bare (100) surface of ZrN, ordered monolayer of the carboxylic acid C13H26O2 (R-COOH → RCOO* + ½ H2, R = dodecyl), coverage 3.82 molecules nm⁻², 2 per surface cell by BEEF-vdW on rev-vdW-DF2 geometries (remark: not checked against measurements) → SAM formation energy per molecule vs the unfunctionalized surface and gas-phase precursor (negative if exothermic) -3.62 eV, Φ_bare 2.70 eV
an extra Sn atom in amorphous HfO2, charge +2, mean over cells by r2SCAN meta-GGA (remark: not checked against measurements; a learned potential made the glass; a lower path may be missing; the glass settles at the lowest site, which raises the barrier) → Em for migration 10 Å away from the lowest-energy site 4.10 eV
WO₃ glass, reaction W-O + HF → W-F + H-O of one molecule with one W-O bond, attack at the W of one WO6 unit, 1.93 Å bond taken as typical, leaving O shared by 2 W with a bridging angle of 109° by r2SCAN+rVV10 (remark: this method missed its lab check on reaction energies; a learned potential made the glass; its cells are open ones, with large voids; the search is unsure in glasses with a metal; the attacked bond doesn't fully break) → reaction energy relative to the gas-phase molecule and the pristine glass (negative = exothermic) -0.39 eV
Al₃Ru₂ (space group I4/mmm, #139), calcium diffusion by exchange with a vacancy, occupying the Al lattice site, associated with a missing Al atom by RPBE on r2SCAN geometries (remark: the same calculation in r2SCAN missed its lab check; an upper bound) → activation energy for diffusion with a frozen-in vacancy concentration 0.97 eV
one Zr atom on free-standing monolayer 1T-TiS2 with two S vacancies, one in each face and as close as they can be, where it lands by r2SCAN+rVV10 (remark: this method missed its lab check) → distance of the atom from the monolayer mid-plane 2.14 Å
a bilayer of boron phosphide on WSSe (Se-W-S from the bottom) in AbA Ba stacking, sites lettered from the bottom, anions in capitals, strained to a common lattice by HSE06 on r2SCAN+rVV10 geometries (remark: not checked against measurements) → valence-band maximum (VBM) at K vs. vacuum above the slab -5.497 eV, VBM weight on layer 1 from the bottom 1 %, VBM weight on layer 2 from the bottom 99 %, CBM at K vs. vacuum (top surface) -4.100 eV, CBM weight on layer 1 from the bottom 5 %, CBM weight on layer 2 from the bottom 95 %
β-gallium oxide (space group C2/m), Tc-for-Ga substitution, charge +2, spin 1, on the Ga site with 6 O at a mean 2.00 Å, about C1 symmetry, nucleus: Ga with 4 O at 1.81 to 1.93 Å, 3.4 Å from the atom with the most spin by PBEsol on HSE06 geometries (remark: the isotropic part lacks core polarization) → isotropic hyperfine parameter a(⁶⁹Ga) 35.6 MHz, dipolar hyperfine coupling T(⁶⁹Ga) (A∥ = A_iso + 2T) 2.62 MHz
α-cristobalite SiO₂(101) with 4.9 NH₂ per 100 Å², etch step (*O)2SiF2 + HF(g) + HF(g) → (*O)SiF3 + *OH + HF(g) (HF breaking the Si-O back bond, with a second HF as the proton's relay; once the site has reacted with 1 HF), 1.63 nm² surface cell by r2SCAN+rVV10 (remark: not checked against measurements; the surface is metastable, as it has a lower form) → simultaneous adsorption energy of both reactant molecules (below zero when bound) -1.41 eV, net energy change from isolated reactants to isolated products -0.33 eV, rxn energy (sep. reactants → sep. products, best site found) -0.50 eV, relative energy of the adsorbed product state (separated reactants = 0) -0.88 eV